First-principles data

Ti2Pd3Au2 [C2/m] / r2SCAN meta-GGA / magnitude of the Au quadrupole coupling constant: 85.3 MHz / highest NQR transition frequency for Au: 46.8 MHz
CsLiIrF6 [P312] / r2SCAN meta-GGA / absolute local spin moment on Ir including SOC: 0.03 μ_B / total spin moment (SOC included): 0.06 μB per formula unit
AlCrV2O6 [R3] / GW (G0W0 from r2SCAN) / calculated band gap E_g: 0.83 eV
MgRh14Ir [P4/mmm] / r2SCAN meta-GGA / V_zz(Ir): 2.04 ×10²¹ V/m² / Ir-site field-gradient asymmetry parameter: 0.00
alpha-vanadium(V) oxide [Pmmn], missing O atom, Wyckoff position 4e at (0.25, 0.1, 0.49) / DD-RSH-CAM (remark: further charges may be stable) / (+2/+1) thermodynamic transition level above the valence band edge: 1.88 eV
B-niobium(V) oxide, C on the O site, 8f site, fractional coordinates 0.11, 0.45, 0.97 / r2SCAN with HSE06 band edges / number of unpaired electrons per defect of charge 0: 0.00
Mn2PdCuN [P4/mmm] / r2SCAN + SOC / MAE/V: 0.099 MJ/m³ / magnetic anisotropy ΔE: 0.019 meV per magnetic atom
CoZn3 [I4/mmm] / r2SCAN + SOC / MAE/V: -0.40 MJ/m³ / magnetic anisotropy ΔE: -0.13 meV per magnetic atom
Ce3Sn7 [Cmmm] / r2SCAN meta-GGA / mean Bader effective charge Q_B of Ce: 1.31 e / mean Bader effective charge Q_B of Sn: -0.56 e
SrCu2GeS4 [C2] / r2SCAN meta-GGA / one-dimensional rms displacement of Sr atoms at 0 K: 0.048 Å / one-dimensional rms displacement of Cu atoms at 0 K: 0.059 Å / one-dimensional rms displacement of Ge atoms at 0 K: 0.042 Å / one-dimensional rms displacement of S atoms at 0 K: 0.054 Å
Au2O3 [Fdd2] / r2SCAN meta-GGA / m_pol (holes): 2.7 m_e
monoclinic Cu2GeS3(010) with an orthorhombic Gd3NbO7(100) overlayer / r2SCAN+rVV10 with HSE06 band edges (remark: 4f levels left out) / barrier height for holes going from Gd3NbO7 to Cu2GeS3: -2.70 eV / barrier height for electrons going from Cu2GeS3 to Gd3NbO7: 0.33 eV
NdPdZn [P-62m] / r2SCAN meta-GGA / width of the hyperbolic frequency range: 0.00 eV
molybdenum(VI) oxide [Pna21], W on the Mo site, in the growth environment that most promotes this defect / r2SCAN with HSE06 band edges / defect formation energy E^f for a mid-gap Fermi level: 0.07 eV
Ca2Pt5Si2 [P4/mmm] / r2SCAN meta-GGA / V_zz(Si): 0.76 ×10²¹ V/m²
BaMgBiSb [I4/mmm] / r2SCAN+rVV10 / Bi-site field-gradient asymmetry parameter: 0.24
AuIrF6 [P-1] / r2SCAN meta-GGA / magnitude of the Ir quadrupole coupling constant: 539 MHz / highest NQR transition frequency for Ir: 298 MHz
Ca3Au2 [R-3], 197Au Mössbauer parameters / r2SCAN meta-GGA / ΔE_Q(Au): -1.30 mm/s / V_zz(Au): -11.4 ×10²¹ V/m² / Au-site field-gradient asymmetry parameter: 0.69
Ca3P2 [C2/m] / r2SCAN + SOC / undoped electrical conductivity over relaxation time along the best-conducting direction at 900 K: 6e-05 ×10¹⁸ per Ω m s / second-largest eigenvalue of the σ/τ tensor at zero doping and 900 K: 5.2e-05 ×10¹⁸ per Ω m s / undoped electrical conductivity over relaxation time along the third principal axis at 900 K: 2.4e-05 ×10¹⁸ per Ω m s
Y5Co2Ag [I4/mcm] / r2SCAN + SOC / MAE/V: 0.28 MJ/m³ / magnetic anisotropy ΔE: 0.17 meV per magnetic atom
β-Ga2O3(-201) contacted by ErAu / r2SCAN with HSE06 band edges (remark: this method failed its lab check; 4f levels left out) / n-type Schottky barrier height: -0.37 eV / p-type Schottky barrier height: 4.55 eV
CuInSeS [I212121], p-type carriers / HSE06 + SOC / maximum power factor per unit relaxation time (PF/τ) for Seebeck magnitudes ≥ 100 μV/K at 300 K: 14 ×10¹⁰ W/(m K² s)
calcium azide [Fddd], evaluated at temperature T = 300 K / r2SCAN meta-GGA / median relaxation time τ of the heat carriers: 2.2 ps
Co2NiRh [I4/mmm] / r2SCAN + SOC / μ_orb of Ni (spins ∥ c): 0.042 μ_B / μ_orb of Rh (spins ∥ c): 0.051 μ_B / orbital contribution to the Rh magnetic moment with spins oriented along the a axis: 0.061 μ_B